DFT results

Compound & Case & Theory & Remark & Result \\
\hline
GaEt3 adsorbed on amorphous InGaZnO4 with 6.9 OH per nm² & molecular adsorbate, areal density 0.86 nm⁻² & r²SCAN+rVV10 & one small patch, and a learned potential made the glass; the surface is metastable, as it has a lower form & deformation energy of the surface 0.14 eV; deformation energy of the adsorbate 0.22 eV; interaction energy of the deformed adsorbate and surface -1.91 eV; nonlocal dispersion term of the adsorption energy -0.54 eV \\
pyridine adsorbed on bare α-Al2O3(0001) & molecular adsorbate, areal density 0.73 nm⁻² & r²SCAN+rVV10 & - & deformation energy of the surface 0.33 eV; deformation energy of the adsorbate 0.04 eV; interaction energy of the deformed adsorbate and surface -2.40 eV; nonlocal dispersion term of the adsorption energy -0.25 eV \\
SiMe3(OEt) adsorbed on Si(100)-(2×1), with one OH and one H on each dimer, and every OH on the same side of the row & coverage 0.85 per nm², intact & r²SCAN+rVV10 & - & deformation energy of the surface 0.24 eV; deformation energy of the adsorbate 0.08 eV; interaction energy of the deformed adsorbate and surface -1.06 eV; nonlocal dispersion term of the adsorption energy -0.33 eV \\
β-Si₃N₄(0001) surface bearing 6.0 NH₂ and 6.0 NH per nm², with adsorbed Cl₂ & molecular adsorbate, areal density 0.67 nm⁻² & r²SCAN+rVV10 & - & deformation energy of the surface 0.34 eV; deformation energy of the adsorbate 0.33 eV; interaction energy of the deformed adsorbate and surface -1.41 eV; nonlocal dispersion term of the adsorption energy -0.20 eV; zero-point energy change on adsorption 0.03 eV; highest harmonic wavenumber of the adsorbate 314 cm-1 \\
AlCl₃ on hydroxylated anatase TiO₂(001) with 4.7 terminal OH per nm² & molecular adsorbate, areal density 0.78 nm⁻² & r²SCAN+rVV10 & the real surface's reconstruction is left out & deformation energy of the surface 0.56 eV; deformation energy of the adsorbate 0.59 eV; interaction energy of the deformed adsorbate and surface -3.37 eV; nonlocal dispersion term of the adsorption energy -0.27 eV; zero-point energy change on adsorption 0.03 eV; highest harmonic wavenumber of the adsorbate 696 cm-1 \\
InMe3 adsorbed on 4H-SiC(0001), with one H on each top Si atom & molecular adsorbate, areal density 1.02 nm⁻² & r²SCAN+rVV10 & - & deformation energy of the surface 0.01 eV; deformation energy of the adsorbate 0.02 eV; interaction energy of the deformed adsorbate and surface -0.44 eV; nonlocal dispersion term of the adsorption energy -0.30 eV \\
CF4 adsorbed on bare monoclinic HfO2(-111) & coverage 0.76 per nm², intact & r²SCAN+rVV10 & - & deformation energy of the surface 0.01 eV; deformation energy of the adsorbate 0.02 eV; interaction energy of the deformed adsorbate and surface -0.46 eV; nonlocal dispersion term of the adsorption energy -0.23 eV; zero-point energy change on adsorption 0.02 eV; highest harmonic wavenumber of the adsorbate 1280 cm-1 \\
GaEt3 adsorbed on α-quartz SiO2(0001) with 9.7 geminal silanols per nm² & molecular adsorbate, areal density 0.70 nm⁻² & r²SCAN+rVV10 & - & deformation energy of the surface 0.08 eV; deformation energy of the adsorbate 0.10 eV; interaction energy of the deformed adsorbate and surface -1.10 eV; nonlocal dispersion term of the adsorption energy -0.50 eV \\
TiI4 adsorbed on bare RuAl(110) & coverage 1.00 per nm², intact & r²SCAN+rVV10 & partly dissociated, with a bond stretched by over 18%; at best metastable, as a reacted form is lower in r2SCAN+rVV10 & deformation energy of the surface 1.19 eV; deformation energy of the adsorbate 3.58 eV; interaction energy of the deformed adsorbate and surface -9.89 eV; nonlocal dispersion term of the adsorption energy -1.05 eV; zero-point energy change on adsorption 0.01 eV; highest harmonic wavenumber of the adsorbate 232 cm-1 \\
HCl adsorbed on GaN(0001), with H on three in four of the top Ga atoms & molecular adsorbate, areal density 0.95 nm⁻² & r²SCAN+rVV10 & the slab has an unscreened polarization field; at best metastable, as a reacted form is lower in r2SCAN+rVV10 & deformation energy of the surface 0.00 eV; deformation energy of the adsorbate 0.00 eV; interaction energy of the deformed adsorbate and surface -0.13 eV; nonlocal dispersion term of the adsorption energy -0.06 eV; zero-point energy change on adsorption 0.03 eV; highest harmonic wavenumber of the adsorbate 2795 cm-1 \\
EtI adsorbed on bare TiN(100) & molecular adsorbate, areal density 0.86 nm⁻² & r²SCAN+rVV10 & - & deformation energy of the surface 0.04 eV; deformation energy of the adsorbate 0.01 eV; interaction energy of the deformed adsorbate and surface -0.76 eV; nonlocal dispersion term of the adsorption energy -0.37 eV \\
RuCp2 adsorbed on bare NiAl(110) & coverage 1.08 per nm², intact & r²SCAN+rVV10 & - & deformation energy of the surface 0.00 eV; deformation energy of the adsorbate 0.02 eV; interaction energy of the deformed adsorbate and surface -0.62 eV; nonlocal dispersion term of the adsorption energy -0.45 eV \\
NiCp2 adsorbed on bare Mo(110) & molecular adsorbate, areal density 0.89 nm⁻² & r²SCAN+rVV10 & partly dissociated, with a bond stretched by over 18%; at best metastable, as a reacted form is lower in r2SCAN+rVV10 & deformation energy of the surface 0.79 eV; deformation energy of the adsorbate 5.39 eV; interaction energy of the deformed adsorbate and surface -10.05 eV; nonlocal dispersion term of the adsorption energy -1.11 eV \\
hexafluoroacetylacetone (enol) adsorbed on Ru(0001), with a full layer of H in fcc hollows & molecular adsorbate, areal density 0.99 nm⁻² & r²SCAN+rVV10 & - & deformation energy of the surface 0.00 eV; deformation energy of the adsorbate 0.03 eV; interaction energy of the deformed adsorbate and surface -0.69 eV; nonlocal dispersion term of the adsorption energy -0.56 eV \\
TiCp(OMe)3 adsorbed on bare Cu(111) & molecular adsorbate, areal density 1.14 nm⁻² & r²SCAN+rVV10 & - & deformation energy of the surface 0.12 eV; deformation energy of the adsorbate 0.27 eV; interaction energy of the deformed adsorbate and surface -1.63 eV; nonlocal dispersion term of the adsorption energy -0.84 eV \\
ClF3 adsorbed on Ir(111), with a quarter layer of O in fcc hollows (2×2) & coverage 0.98 per nm², intact & r²SCAN+rVV10 & partly dissociated, with a bond stretched by over 18%; at best metastable, as a reacted form is lower in r2SCAN+rVV10 & deformation energy of the surface 0.19 eV; deformation energy of the adsorbate 1.01 eV; interaction energy of the deformed adsorbate and surface -2.15 eV; nonlocal dispersion term of the adsorption energy -0.30 eV; zero-point energy change on adsorption 0.00 eV; highest harmonic wavenumber of the adsorbate 638 cm-1 \\
hexafluorobutadiene adsorbed on bare cubic TaN(100), distorted & molecular adsorbate, areal density 0.65 nm⁻² & r²SCAN+rVV10 & the thin slab distorts; the surface is metastable, as it has a lower form; at best metastable, as a reacted form is lower in r2SCAN+rVV10 & deformation energy of the surface 0.65 eV; deformation energy of the adsorbate 4.10 eV; interaction energy of the deformed adsorbate and surface -8.20 eV; nonlocal dispersion term of the adsorption energy -0.65 eV \\
InCl₃ on unpassivated, bare Co(0001) & molecular adsorbate, areal density 1.19 nm⁻² & r²SCAN+rVV10 & at best metastable, as a reacted form is lower in r2SCAN+rVV10 & deformation energy of the surface 0.45 eV; deformation energy of the adsorbate 0.95 eV; interaction energy of the deformed adsorbate and surface -3.89 eV; nonlocal dispersion term of the adsorption energy -0.61 eV; zero-point energy change on adsorption -0.01 eV; highest harmonic wavenumber of the adsorbate 266 cm-1 \\